Calculated properties

Task: estimate the DFT-r2SCAN result for a (010) slab of Ge2 N7 Nb1 Th1 Zr1 (No. 35) (remark: may be polar).
Answer: E_surf 1.39 J/m2